{"formula": "strontium nickel silicide SrNiSi", "sg": "C2/m", "xc": "r2SCAN", "volume per atom [Å³ per atom]": 22.0}